HSE06 + spin-orbit coupling gives p-type conduction in orthorhombic CdCu2GeTe2S2 [Fmm2] a (S²σ/τ)_max at T = 300 K of 16 ×10¹⁰ W/(m K² s), a (S²σ/τ)_max at T = 600 K of 42 ×10¹⁰ W/(m K² s) and a (S²σ/τ)_max at T = 900 K of 63 ×10¹⁰ W/(m K² s).

HSE06 + spin-orbit coupling predicts that mobile electrons in cubic perovskite HgRbF3 has a Seebeck coefficient at 900 K and a carrier concentration of 1e+18 cm⁻³ of -511 μV K⁻¹, a Seebeck coefficient at 900 K and a carrier concentration of 1e+19 cm⁻³ of -315 μV K⁻¹ and a Seebeck coefficient at 900 K and a carrier concentration of 1e+20 cm⁻³ of -137 μV K⁻¹.

r2SCAN+rVV10 predicts that triclinic In2ZnTe2S2 [P1] (at 300 K) has a frequency below which phonons contribute 50% of κ_L in 100 nm grains of 38 cm⁻¹ and a frequency below which phonons contribute 90% of κ_L in 100 nm grains of 63 cm⁻¹.

r2SCAN+rVV10 gives monoclinic ordered Ba0.5Sr0.5As2 [Pm] (at 600 K) a median v_g (heat carriers, highest-κ direction) of 1.6 km/s and a median relaxation time τ of the heat carriers in the direction of maximum thermal conductivity of 2.9 ps.